## Fr2CsK3Cl6 [C2/m]
TASK results
calculated bandgap energy: 8.00 eV

## Ta4Ru3 [P6/mmm]
HSE06 hybrid DFT results
calculated bandgap energy: 0.00 eV

## pyrochlore Lu2Ti2O7
r2SCAN meta-GGA results
calculated bandgap energy: 3.07 eV

## Cd7S2Se2Te3 [C2/m]
HSE06 hybrid DFT results
calculated bandgap energy: 0.00 eV

## Ni6AgSb [P-6m2], lattice parameters set to Ni6InSb values
HSE06 hybrid DFT results
calculated bandgap energy: 0.00 eV

## Ta3Nb5Pt2 [Amm2], +1.2% shear strain between [010] and [100]
HISS results
calculated bandgap energy: 0.00 eV

## CrSnO2 [P6_3/mmc], (11-20) biaxial strain, ε = +0.75%
HSE06 hybrid DFT results
calculated bandgap energy: 0.00 eV

## ZrHfRu [I4mm]
HSE06 hybrid DFT results
calculated bandgap energy: 0.00 eV

## GaAs2 [Pa-3]
MGGAC results
calculated bandgap energy: 0.00 eV

## HfZr2SSe5 [Cm]
evGW0@PBEsol results
calculated bandgap energy: 1.34 eV

## Ti3NbC4 [R-3m]
HSE12+SOC results
calculated bandgap energy: 0.00 eV

## weberite-type La3TaO7 [Cmcm], under uniaxial strain of -2% in the [010] direction
r2SCAN meta-GGA results
calculated bandgap energy: 3.90 eV
expt.: unstrained La3TaO7 (orthorhombic weberite, Cmcm): band gap 4.6 eV